Crystal & Method & Remark & Energy of the highest point on the proposed path relative to the adsorbed reactant [eV] & Peak energy of the proposed reaction pathway with respect to the gaseous reactant [eV] \\
\hline
*BHF$_{2}$ → *BF$_{2}$ + *H over Mo(111) & r²SCAN+rVV10//rev-vdW-DF2 & the same calculation in rev-vdW-DF2 missed its lab check; no saddle was found on the path & 0.06 & -1.39 \\